Computed values

Task: estimate the r²SCAN+rVV10 result for a vacuum-separated ZrO2 (211) slab containing 5 cation planes and constructed from the antipolar orthorhombic structure (space group Pbca) (Miller indices referred to a 10.1 × 5.3 × 5.1 Å cell, 8 H2O adsorbed per 91 Å² surface cell on each side) (remark: not checked against measurements).
Answer: mean bond length in cation plane 1 from each surface, averaged over both sides 2.150 Å, mean bond length in cation plane 2 from each surface, averaged over both sides 2.151 Å and mean bond length in cation plane 3 from each surface, averaged over both sides 2.151 Å

Q: What does r²SCAN+rVV10 give for a t-Hf0.5Zr0.5O2 (112) slab in vacuum (P42/nmc, 12 cation layers) (indices based on a 3.6 × 3.6 × 5.2 Å unit cell, layered Hf/Zr ordering, bare surfaces) (remark: not checked against measurements; it may have no barrier to the lower form; only metastable)?
A: The mean bond length in cation plane 1 from each surface, averaged over both sides is 2.077 Å, the mean bond length in cation plane 2 from each surface, averaged over both sides is 2.100 Å, the mean bond length in cation plane 3 from each surface, averaged over both sides is 2.144 Å, the mean bond length in cation plane 4 from each surface, averaged over both sides is 2.134 Å, the mean bond length in cation plane 5 from each surface, averaged over both sides is 2.150 Å and the mean bond length in cation plane 6 from each surface, averaged over both sides is 2.147 Å.

Q: What does r²SCAN+rVV10 give for a freestanding (100)-oriented nonpolar Pbcn HfO2 thin film with a thickness of 6 cation layers (Miller indices referred to a 4.9 × 5.7 × 5.2 Å cell, clean surface) (remark: not checked against measurements)?
A: The mean bond length in cation plane 1 from each surface, averaged over both sides is 2.010 Å, the mean bond length in cation plane 2 from each surface, averaged over both sides is 2.081 Å and the mean bond length in cation plane 3 from each surface, averaged over both sides is 2.081 Å.